Calculated properties

HISS predicts that a N interstitial in AlN (M_tot = 1 μ_B at q = 0, M_tot = 0 μ_B at q = -1) (remark: such values missed their lab check) has a photon energy of vertical emission on electron capture at charge 0, if radiative of 2.07 eV, a vertical photoionization energy for electron emission from charge state -1 of 4.85 eV, an Eem for hole capture at q = -1 (vertical, if radiative) of 1.77 eV and a vertical excitation energy from the VBM to the defect level, initial charge state 0 of 4.54 eV.